Simulation summary

Q: What does rev-vdW-DF2//r2SCAN+rVV10 give for HNMe2 adsorbed on α-cristobalite SiO2(101) with 4.9 F per nm² (molecularly adsorbed at 0.61 per nm²) (remark: not checked against measurements)?
A: The adsorption energy, negative when adsorption is favourable is -0.62 eV.